Compound	Symmetry	Method	Shear modulus [GPa]	Young's modulus [GPa]
B1 thulium monoantimonide	-	r2SCAN+rVV10	45	111
H$_8$Si$_9$C$_4$O$_{15}$F$_6$	P1	DFT-r2SCAN	12	27
TlCdZr$_{12}$C$_6$Te$_4$	P$\bar{6}$	DFT-r2SCAN	88	215
tetragonal spinel cobalt manganite	-	r2SCAN+U	60	159